Calculated properties

compound  case  functional  remark  apparent activation energy relative to the gas-phase reactant [eV]
transfer of one hydrogen atom from CH3CH2I* to the surface, leaving CH3CHI*, on Rh(111) initially covered with 1.9 Cp rings/nm²  simulation cell of 1.57 nm² in the surface plane  rev-vdW-DF2  this method missed its lab check on clean surfaces' barriers; any barrier to entering the layer is left out; only an estimate, as no saddle converged; a reactant or product has no intact minimum; further bonds break past the saddle  -0.77